Simulation summary

HSE06 run on monoclinic magnesium zinc cadmium oxide MgZn5CdO7 (Cm, No. 8) finished: heat of formation = -1.61 eV per atom